| Crystal | Symmetry | Functional | Heat of formation [eV/atom] |
|---|---|---|---|
| ordered Ga0.5Al0.5N | Pmc2_1 | DFT-r2SCAN | -1.14 |
| Cu2Sr5O8 | I4/mmm | r²SCAN+U | -2.30 |